First-principles data

Sn$_3$S$_4$Se$_2$ in C2/m was studied in rev-vdW-DF2, where its calculated minimum direct band gap equals 0.908 eV.